DFT results

Au2S3I (space group R-3m) by DFT-PBEsol -> E_form 0.03 eV/atom
intermetallic Mn2PdZn (space group P4/mmm), -0.5% (001) biaxial strain by DFT-PBE -> net magnetic moment μ 0.00 μB per atom
AlBN2 (space group Pmmn), under 6 GPa by PBE0@PBE -> calculated lowest direct bandgap 5.787 eV
MgZnO2 (magnesium zinc oxide) (space group P-4m2), sheared by +3.6% between the [110] and [001] axes by PET-OMat-S (machine-learned potential) (remark: without LO-TO splitting) -> ω_max(Γ) 592 cm^-1
Sb2AsPS8, two-dimensional crystal by DFT-r2SCAN -> directionally averaged hole effective mass (harmonic mean) 0.254 m_e
CoNiSi4 (cobalt nickel silicide) (space group P4/nmm) by DFT-PBE -> electronic density of states near the Fermi level (within about 0.4 eV) 0.203 states/eV per atom
Co2Cu2AsSb (space group P4mm), under uniaxial strain of +1.5% in the [110] direction by DFT-PBEsol -> electronic density of states near the Fermi level (within about 0.2 eV) 0.845 states/eV per atom, spin polarisation in the vicinity of the Fermi level 4.66 %, largest local magnetic moment (spin contribution) 0.059 Bohr magnetons
InAlPAs (space group P3m1), -2.4% biaxial strain in the (0001) plane by revPBE+D3(BJ) -> lowest q = 0 optical phonon frequency ν_opt (minus sign if imaginary) 58.71 cm^-1
Hf2ZrTiN4 (hafnium zirconium titanium nitride) (space group P2/m), +2% (100) biaxial strain by MACE-MPA-0 (machine-learned potential) -> strain energy 12.53 meV per atom, mean in-plane stress σ_∥ (positive = tensile) 8.706 GPa
InGa3Se4 (indium gallium selenide) (space group P3m1), under uniaxial strain of +0.75% in the [11-20] direction by PBE+D3(BJ) -> lattice parameter a 3.839 Å, lattice parameter c 16.03 Å, calculated density 5.170 g/cm3, mean nearest-neighbour distance 2.517 Å, min. Se–1NN distance 2.497 Å, first-shell Se bond distance (max.) 2.618 Å
InGa6N2Sb5 (space group R3m) by DFT-PBEsol -> E_form 0.17 eV/atom
MgZrO3 (magnesium zirconium oxide) (space group I4/mcm) by DFT-PBE -> E_form -2.78 eV/atom
SnO (tin oxide), two-dimensional crystal, uniaxially strained by +3% along a shortest lattice vector, transverse dimensions unchanged by DFT-r2SCAN -> electron affinity (EA) 2.30 eV
NaGeNO (space group Pca21), sheared by +4.5% between the [001] and [010] axes by DFT-PBE -> m_e* 0.33 m_e
Sn4S3Se5 (space group Cm), 33% unlike-species pairs, Cm ordering by HSEsol -> calculated electronic band gap 1.17 eV
Li2Co3F8 (lithium cobalt fluoride) (space group R-3m) by rev-vdW-DF2 -> mean atomic volume 11.5 Å^3/atom
Li6SiWTe8 (space group P-42m), +0.8% (001) biaxial strain by DFT-PBE -> lattice parameter a 6.724 Å, lattice parameter c 13.10 Å, calculated density 3.573 g/cm3, mean nearest-neighbour distance 2.637 Å, min. Te–1NN distance 2.551 Å, first-shell Te bond distance (max.) 2.866 Å
MoTaS2Se2 (space group P3m1) by optB88-vdW -> electronic density of states near the Fermi level (within about 0.4 eV) 0.355 states/eV per atom
Zr2CS MAX phase (space group P63/mmc), under 7.5 GPa by DFT-PBE -> electronic density of states near the Fermi level (within about 0.2 eV) 0.187 states/eV per atom
kochkarite (Bi4PbTe7), under 4 GPa by vdW-DF2 -> calculated electronic band gap 0.39 eV [observed: Bi4PbTe7 (P-3m1) at ambient pressure: band gap = 0.2 eV]
Bi2FeAlO6 (bismuth iron aluminum oxide) (space group R3), +1% (0001) biaxial strain by DFT-r2SCAN (remark: not the ground state) -> net magnetic moment μ 0.50 μB per atom
CoIr3Ni2Si3 (cobalt iridium nickel silicide) (space group P3m1) by DFT (LDA) -> electronic density of states near the Fermi level (within about 0.2 eV) 0.811 states/eV per atom, spin polarisation in the vicinity of the Fermi level -8.99 %, largest local magnetic moment (spin contribution) 0.678 Bohr magnetons
Ni3GaN (space group Pm-3m), on the lattice of Mn3GaN by DFT-PBEsol -> net magnetic moment μ 0.00 μB per atom
Hf2ZrTiO8 (hafnium zirconium titanium oxide) (space group Pmm2), +2% (001) biaxial strain by DFT (LDA) -> directionally averaged hole effective mass (harmonic mean) 2.570 m_e